{"compound": "CaB3C3", "space_group": "R3m, #160", "system": "neutral v_B, 28-atom supercell", "method": "DFT (PBE)", "density of states within about 0.4 eV of the Fermi level [states/eV per atom]": 0.193}
{"compound": "Cr2WMoN4", "space_group": "P3m1", "system": "Ti substituting for Mo, 1 in 4", "method": "rev-vdW-DF2", "density of states within about 0.4 eV of the Fermi level [states/eV per atom]": 0.571}
{"compound": "TiMoN2", "space_group": "P3m1, #156", "method": "DFT (LDA)", "remark": "doubtful: the average over energy may be far from the value at the Fermi level itself, and can even change the other way", "density of states within about 0.4 eV of the Fermi level [states/eV per atom]": 0.507}
{"compound": "TaNbAl6", "space_group": "Cmmm, #65", "system": "W_Nb, -0.75% biaxial strain in the (010) plane ({001} in the parent tetragonal cell), 1/4 doping", "method": "DFT (r2SCAN)", "density of states within about 0.4 eV of the Fermi level [states/eV per atom]": 0.147}